[PBEsol on HSE06 geometries] hexagonal gallium nitride, vacancy on the N sublattice, charge +2, spin 1/2, about C3v symmetry, nucleus: Ga with 3 N at 1.89 to 1.90 Å, with the most spin, mean of 3 alike (remark: this charge is never the stable one; the isotropic part lacks core polarization): A_iso(⁶⁹Ga) = 97.2 MHz, axial hyperfine coupling constant b of ⁶⁹Ga (with A∥ = a + 2b) = 26.5 MHz
[DD-PBE0 on HSE06 geometries] InGaZnO4 (space group P2/m), N on O's site next to N on O's site, Ga and Zn ordered in rows, charge +3, spin 1/2, on the O site with 2 Ga and 2 Zn at a mean 1.99 Å and the O site with 1 Ga and 3 In at a mean 2.15 Å, about Cs symmetry, nucleus: Ga with 3 O at 1.80 to 1.83 Å and 1 N at 1.98 Å, 2.47 Å from the atom with the most spin (remark: the isotropic part lacks core polarization): A_iso(⁶⁹Ga) = 295 MHz, axial hyperfine coupling constant b of ⁶⁹Ga (with A∥ = a + 2b) = 26.9 MHz
[HSE] monoclinic gallium(III) oxide, vacancy on the Ga sublattice, charge -1, spin 1, on the Ga site with 4 O at a mean 1.84 Å, about C2h symmetry, nucleus: Ga with 4 O at 1.82 to 1.86 Å, 4.28 Å from the atom with the most spin, mean of 2 alike (remark: the isotropic part lacks core polarization): A_iso(⁶⁹Ga) = -2.04 MHz, axial hyperfine coupling constant b of ⁶⁹Ga (with A∥ = a + 2b) = 0.18 MHz